Calculated properties

1. silicon (Si) (space group Fd3̄m, cubic), ordered alloy with boron at a site fraction x = 1/8 on the silicon sublattice, cell formula Si₇B, SG P4̄3m, charge 0, tensile axis [111], other σ_ij = 0: PBEsol (remark: not checked against measurements; earlier instabilities weren't tested) ideal tensile strength (first maximum of the true stress) 23.2 GPa, critical engineering strain ε_c at peak tensile stress 19.2 %, change in ideal tensile strength relative to the pure host 14.5 %
2. aluminum nitride (AlN) (space group P6₃mc, hexagonal), ordered alloy with phosphorus at a site fraction x = 1/8 on the nitrogen sublattice, hexagonal wurtzite, P3m1-symmetric Al₈N₇P cell with no net charge, stretched along [0001], free of lateral and shear stress: PBEsol (remark: not checked against measurements; earlier instabilities weren't tested) ideal tensile strength (first maximum of the true stress) 29.3 GPa, critical engineering strain ε_c at peak tensile stress 12.5 %, change in ideal tensile strength relative to the pure host -28.6 %